| crystal | space group | case | method | density of states within about 0.4 eV of the Fermi level [states/eV per atom] |
|---|---|---|---|---|
| TiHfCN | P4/mmm, tetragonal | neutral interstitial carbon, periodic cell with 32 atoms | r2SCAN | 0.280 |
| Au2Cu3InSn6 | R-3 | neutral Cu vacancy (next to 1 Au, 1 In and 6 Sn), 24-atom cell | PBEsol | 0.394 |